First-principles data

LAK on r2SCAN geometries run on amorphous In-Ga-Zn oxide (In:Ga:Zn = 3:2:1), 102 O atoms, defect-free, quenched sample 1 (remark: such values missed their lab check; a learned potential made the glass) finished: mean absolute ¹⁷O quadrupolar coupling constant C_Q over all sites = 3.45 MHz, average magnitude of C_Q(¹⁷O) for the 51 O atoms bonded to 3 metals = 4.35 MHz, average magnitude of C_Q(¹⁷O) for the 50 O atoms bonded to 4 metals = 2.51 MHz
r2SCAN+rVV10 run on (101)-oriented alpha-cristobalite SiO2 with 4.9 Q3 Si-OH surface sites per nm², gain peak (mostly the O-H stretch of OH bonded to Si) in the infrared difference spectrum (after less before, reacting groups only, field normal to the surface, 20 cm-1 line width) of the step O-H* + SiH3(NiPr2) → O-SiH3* + HNiPr2, lateral cell size 1.6 nm² (remark: such values missed their lab check in r2SCAN+rVV10; the product may have lower forms) finished: harmonic frequency = 3806 cm⁻¹
r2SCAN run on amorphous InGaZnO_x (In/Ga/Zn molar ratio 5/1/3), O atom (bonded to 4 In; 3.91 Å from the defect) at an O vacancy holding two H (charge 0; as two H on metals; the missing O was bonded to 3 In and 1 Ga; nearest metals Ga at 1.9 Å, In at 2.3 Å, In at 2.3 Å, In at 2.4 Å and In at 3.5 Å) (remark: such values missed their lab check; a learned potential made the glass) finished: ¹⁷O C_Q = 2.48 MHz, electric-field-gradient (EFG) asymmetry η = 0.56
r2SCAN on r2SCAN+rVV10 geometries run on Si0.5Ge0.5(100)(2×1) surface with one hydrogen atom bonded to each end of every dimer, surface Ge atom (bonded to H, 2 Ge and Si; level with the surface's top heavy atom) (remark: one random arrangement of the alloy) finished: ground-state Bader charge of Ge = 0.21 e, q_Bader(Ge) with the core hole (hole charge included) = -0.18 e
r2SCAN-D4//PBE0-D3(BJ) run on the gas-phase reaction TaF4(OtBu) → TaF4(OH) + Me2C=CH2 (remark: not checked against measurements) finished: enthalpy of activation at 298 K (one step) = 134.3 kJ mol⁻¹
RPBE ΔSCF on r2SCAN+rVV10 geometries run on clean C54-TiSi2(001), C atom (bonded to 3 H and C; one of 2 alike) of intact adsorbed AlMe2(OiPr), surface concentration Γ = 0.64 nm⁻² (remark: its lab check passed, but had no case like this; the thin slab distorts; the surface is metastable, as it has a lower form; a bond of the surface opens) finished: C 1s binding energy (referenced to the Fermi level, calibrated to one measured line) = 285.21 eV
ωB97M-V/C-PCM//B3LYP-D4 run on the aqueous cleavage of the Si-Si bond of SiH2F-SiH3 (a cluster model of silicon) by OH⁻, 3 further explicit waters, etchant at 1 mol/L, associative path (remark: this method missed its lab check; the change with temperature is unreliable; rough, as its top isn't a saddle) finished: decadic logarithm of the Eyring–Polanyi rate per bond in s⁻¹ at 80 °C with etchant at 1 mol dm⁻³ = 5.8
PBEsol run on fcc Ni, Al_Ni center (remark: the same calculation in RPBE missed its lab check) finished: V_rel = 1.9 Å³, formation energy sensitivity to equibiaxial tensile strain in the (111) plane, ∂E_form/∂ε = -38 meV/%, formation energy change per unit tensile strain under [100] uniaxial stress = -7 meV/%
r2SCAN run on wurtzite AlN with Mg on 16.7% of the cation sites and Ge on 16.7% of the cation sites, stress-free, one quasi-random Al32Mg8Ge8N48 cell, single domain (remark: the same calculation in r2SCAN+rVV10 missed its lab check) finished: piezoelectric strain coefficient d33 = 4.9 pm/V, piezoelectric strain coefficient d31 = -2.1 pm/V, piezoelectric strain coefficient d15 = -2.9 pm/V, effective thin-film piezoelectric constant d33,f, clamped in plane, along c = 3.75 pm/V
rev-vdW-DF2 run on Ir(cyclo-CCHCHCHCH)(CO)2* → Ir(CO)2* + cyclo-CCHCHCHCH* on Ir(111) finished: r(Ir···C) of the scissile bond in the transition structure = 2.54 angstrom, modulus of the imaginary harmonic frequency of the transition structure on a rigid slab = 46 cm⁻¹, total net Bader charge of the adsorbed species in the TS geometry = -0.08 e, ΔZPE‡ (forward) = -0.01 eV
LAK on r2SCAN geometries run on amorphous InGaZnO4 of low density (5.24 g/cm³), O atom (bonded to 4 In; 2.97 Å from the defect) at an O vacancy (charge 0; the missing O was bonded to 2 In and 1 Ga; nearest metals In at 2.4 Å, In at 2.5 Å, Ga at 3.1 Å, Ga at 3.4 Å and In at 3.5 Å) (remark: such values missed their lab check; a learned potential made the glass) finished: ¹⁷O C_Q = -2.44 MHz
r2SCAN run on baddeleyite-type HfO2, Cu_i center, defect charge of -1 (remark: such values missed their lab check, which had only other elements; the frozen core may make Hf's shifts 10 to 20% too large) finished: initial-state Hf 4f BE shift vs. pristine bulk (one atom, 4.4 Å from defect center) = -0.47 eV, initial-state Hf 4f BE shift vs. pristine bulk (one atom, 4.8 Å from defect center) = -0.47 eV
vdW-DF2 run on SiH2(NEt2)2 adsorbed on Ru(0001), with a full layer of H in fcc hollows, molecularly adsorbed at 0.63 per nm² (remark: not checked against measurements; at best metastable, as a reacted form is lower in r2SCAN+rVV10) finished: E_slab+ads − E_slab − E_ads,free = 0.46 eV
r2SCAN+rVV10 run on C2H6 on the rutile TiO2 (110) surface, bare, molecularly adsorbed at 0.87 per nm² finished: shortest H-Ti bond length between adsorbate and surface = 2.44 angstrom, largest change in carbon-hydrogen bond length on adsorption = 0.008 angstrom, largest change in carbon-carbon bond length on adsorption = 0.001 angstrom
RPBE run on a single Cu adatom on Mo(100) (remark: the same calculation in r2SCAN+rVV10 missed its lab check on barriers) finished: hopping diffusion barrier E_hop along the lowest-barrier direction = 0.576 eV, adatom migration barrier for hopping in the second most favourable direction = 0.587 eV
DD-RSH-CAM run on 2H-WS2, Gd_W center (remark: a charge may not be stable; this method missed its lab check; 4f levels left out) finished: triple acceptor level (2-/3-) above E_v = 1.55 eV, triple acceptor level (2-/3-) below E_c = 0.07 eV